Calculated properties

[r²SCAN+U] monoclinic CuMg4Ni3O8 (C2/m, No. 12): largest atomic moment = 1.70 μB, magnetisation = 0.55 T, lead of parallel spins over the best other order = 2 meV per magnetic atom
[r²SCAN+rVV10] YC (Pna21): largest atomic moment = 0.08 μB, magnetisation = 0.00 T, size of the spin polarisation at Fermi level = 0.00 %
[r2SCAN meta-GGA] orthorhombic Zr3FeC (Cmcm, No. 63): largest atomic moment = 2.56 μB, magnetisation = 0.00 T, size of the spin polarisation at Fermi level = 0.00 %, lead of parallel spins over the best other order = -80 meV per magnetic atom
[r2SCAN meta-GGA] orthorhombic CaIrO3F (Pca2_1, No. 29): largest atomic moment = 0.57 μB, magnetisation = 0.00 T